First-principles data

We ran DFT (r2SCAN) on Sr<sub>4</sub>Rh<sub>2</sub>Ag intermetallic (Cm, #8) and found that its volume is 31.9 Å³ per atom.
We ran DFT (r2SCAN) on Y8AsP3S4 (R-3m) and found that its volume is 22.3 Å³ per atom.
When CuK<sub>5</sub>S<sub>2</sub>Te (P4/mmm, #123) is calculated with r²SCAN+rVV10, the energy of formation is -1.04 eV per atom.
We ran hybrid DFT (HSE06) on strontium bismuth iron oxide (SrBiFeO<sub>4</sub>) (P2<sub>1</sub>/m, #11) and found that its calculated band gap is 3.74 eV.
When Sc2ZrCu (P4/mmm) is calculated with DFT (r2SCAN), the absorption of a small sphere in water (400 to 700 nm) is 21 μm²/μm³ and the absorption of a small sphere in water (700 to 1350 nm) is 5.7 μm²/μm³.
We ran DFT (r2SCAN) on the 193Ir Mössbauer spectrum of Ir<sub>2</sub>CuAl<sub>8</sub> intermetallic (Immm, #71) and found that its isomer shift against Ir metal (Ir) is 0.34 mm/s.
We ran DFT (r2SCAN) on Cu5AuZn2 (Pbam) and found that its reflectance (450 nm) is 48 %, its reflectance (550 nm) is 69 %, its reflectance (633 nm) is 84 % and its reflectance (650 nm) is 87 %.
We ran DFT (r2SCAN) on Sc<sub>4</sub>Cu<sub>3</sub>Au<sub>2</sub> intermetallic (C2/m, #12) and found that its permittivity at 633 nm (ε1) is -4.1 and its permittivity at 633 nm (ε2) is 12.
We ran r²SCAN+rVV10 on GeInLaS<sub>4</sub> (P2<sub>1</sub>, #4) and found that its electrons per atom (filled shells, Ge 4s) is 1.2, its band centre from the valence band top (filled shells, Ge 4s) is -10.37 eV, its electrons per atom (filled shells, Ge 4p) is 2.2, its electrons per atom (filled shells, S 3p) is 4.6 and its band centre from the valence band top (filled shells, S 3p) is -2.65 eV.
When CaIr<sub>2</sub>Al<sub>9</sub> intermetallic (I4<sub>1</sub>/amd, #141) is calculated with DFT (r2SCAN), the volume is 16.5 Å³ per atom.
We ran DFT (r2SCAN) on yttrium iridium indium germanide (Y<sub>3</sub>IrIn<sub>3</sub>Ge<sub>2</sub>) (P-62m, #189) and found that its states at Fermi level with spin-orbit coupling is 0.23 per eV per atom.
When yttrium platinum germanide (YPt<sub>2</sub>Ge) (Cmcm, #63) is calculated with DFT (r2SCAN), the nearest neighbours (Pt–Ge) is 2.53 Å and the nearest neighbours (Y–Ge) is 2.91 Å.
We ran hybrid DFT (HSE06) on barium cerium copper sulfide (BaCeCuS<sub>4</sub>) (P2<sub>1</sub>/m, #11) and found that its calculated band gap is 0.00 eV.
We ran DFT (r2SCAN) on CInNTi<sub>3</sub> (P-3m1, #164) and found that its volume is 13.0 Å³ per atom.
When MgZrZn11 (C2/m) is calculated with DFT (r2SCAN), the states at the Fermi level is 0.25 per eV per atom.
We ran DFT (r2SCAN) on Ba<sub>5</sub>Rh<sub>2</sub>Au intermetallic (I4/mcm, #140) and found that its width of hyperbolic range is 0.00 eV and its mean interband ε2 from 800 to 2500 nm is 25.
When Y3Mg3CuGe2 (P-62m) is calculated with DFT (r2SCAN), the mean Bader charge (Y) is 1.54 e, the mean Bader charge (Mg) is 1.40 e, the mean Bader charge (Cu) is -3.54 e and the mean Bader charge (Ge) is -2.64 e.
When Ge<sub>2</sub>P<sub>2</sub>Sr (R-3m, #166) is calculated with r²SCAN+rVV10, the shear modulus is 47.3 GPa, the Young's modulus is 111 GPa, the Poisson ratio is 0.18, the density is 4.48 g/cm³, the hydrostatic bulk modulus is 56.3 GPa and the universal anisotropy index is 1.1.
When YRhBi<sub>2</sub> intermetallic (P4/nmm, #129) is calculated with r²SCAN+rVV10, the calculated band gap with spin-orbit coupling is 0.00 eV.
We ran r²SCAN with spin–orbit coupling on KInP2O7 (P21/c) and found that its r2SCAN gap with the coupling is 4.84 eV.
We ran hybrid DFT (HSE06) on Rb2Zn3O4 (C2/c) and found that its calculated least direct gap is 3.14 eV and its calculated band gap with spin-orbit coupling is 3.14 eV.
When Sr<sub>3</sub>Au<sub>3</sub>Ga<sub>8</sub> intermetallic (C2/m, #12) is calculated with DFT (r2SCAN), the energy of formation is -0.51 eV per atom.
We ran hybrid DFT (HSE06) on LiMnO(AsO4) (P-1) and found that its sizes of the largest moments within atomic spheres (Mn) is 2.50 μB.
We ran DFT (r2SCAN) on HoCo₂Ge₂ (I4/mmm) and found that its mean Bader basin volume (Ho) is 15.7 Å³, its mean Bader basin volume (Co) is 13.5 Å³ and its mean Bader basin volume (Ge) is 17.6 Å³.
When manganese indium gallium bromide (MnInGaBr<sub>4</sub>) (P2<sub>1</sub>/m, #11) is calculated with r²SCAN+U+rVV10, the energy of formation is -0.83 eV per atom.
When scandium gallium sulfide (Sc<sub>4</sub>GaS<sub>2</sub>) (Cmcm, #63) is calculated with DFT (r2SCAN), the electrons per atom (filled shells, Sc 3d) is 1.9, the band centre from the Fermi level (filled shells, Sc 3d) is -2.28 eV, the electrons per atom (filled shells, Ga 4s) is 1.3, the band centre from the Fermi level (filled shells, Ga 4s) is -6.27 eV, the electrons per atom (filled shells, Ga 4p) is 2.8 and the band centre from the Fermi level (filled shells, Ga 4p) is -1.68 eV.
We ran DFT (r2SCAN) on Sc<sub>2</sub>MgAu<sub>4</sub>In intermetallic (R-3m, #166) and found that its colour CIELAB (L*) is 76, its colour CIELAB (a*) is 6, its colour CIELAB (b*) is 5 and its colour CIELAB (C*) is 8.
When Au<sub>2</sub>BPPd<sub>6</sub> (R-3, #148) is calculated with DFT (r2SCAN), the colour CIELAB (L*) is 78, the colour CIELAB (a*) is -1, the colour CIELAB (b*) is 2 and the colour CIELAB (C*) is 2.
When Cu6As4S9 (P1) is calculated with DFT (r2SCAN), the calculated least direct gap is 0.52 eV.
When Ba3CeTh2P6 (C2/m) is calculated with r²SCAN+rVV10, the energy of formation is -1.54 eV per atom.
We ran r²SCAN+rVV10 on lithium tantalum telluride (LiTa<sub>2</sub>Te<sub>4</sub>) (C2/m, #12) and found that its energy of formation is -0.58 eV per atom.
When Sr2AsH (P21/c) is calculated with r²SCAN+rVV10, the mean Bader charge (Sr) is 1.41 e, the mean Bader charge (As) is -2.03 e and the mean Bader charge (H) is -0.79 e.